Ni2AgCu6Sn3 (Imm2), at 5 GPa by r²SCAN -> density of states within about 0.4 eV of the Fermi level 0.361 states/eV per atom
SrTiIrGa intermetallic (F-43m) by PBEsol -> hole mass (harmonic mean over directions) 0.393 m_e
FeN3O3Br (P63mc) by rVV10 (remark: doubtful) -> mean electron mass 5.53 electron masses
barium platinum iridium antimonide Ba2PtIrSb2 (P-6m2) by PBEsol -> volume 28.5 Å³ per atom